Calculated properties

| compound | symmetry | system | method | remark | volume [Å³ per atom] |
|---|---|---|---|---|---|
| Mo<sub>2</sub>Ge | #162 | - | GGA-PBEsol | doubtful: it relaxed to a cell whose proportions differ from the given one's by over 8% | 18.1 |
| ErTiSi | P4/nmm | +2.4% biaxial strain in the (110) plane | GGA-PBEsol | - | 20.6 |